DFT results

At the r²SCAN with a full core hole level, an O atom (neighbours Zn at 2.00 Å (which has 4 O), Zn at 2.04 Å (4 O), In at 2.11 Å (5 O), In at 2.29 Å (5 O)) in a-InZnO (In:Zn = 1:1) (defect-free, quenched sample 4, 1 eV broadening, energy scale calibrated to ZnO's measured peak) (remark: such values missed their lab check; a learned potential made the glass) shows an O K-edge XANES onset energy at σ = 0.25 Mb of 531.59 eV, a centre of gravity of the oxygen K-edge X-ray absorption spectrum over 528–548 eV of 538.38 eV, an O K-edge XANES peak energy (peak 1 of 3) of 533.4 eV, an absorption peak position E<sub>peak</sub> at the O K edge (peak 2 of 3) of 538.3 eV and an O K-edge absorption peak energy (3rd of 3 peaks) of 540.4 eV.
At the a collision-limit estimate on PBE0-D3(BJ) level, the gas-phase reaction SnCpCl3 → SnCpCl2 + Cl (remark: not checked against measurements) shows a common logarithm of an upper bound on the high-pressure-limit rate constant in s⁻¹ at 200 °C of -20.2, a common logarithm of an upper bound on the high-pressure-limit rate constant in s⁻¹ at 300 °C of -13.6 and a common logarithm of an upper bound on the high-pressure-limit rate constant in s⁻¹ at 400 °C of -9.0.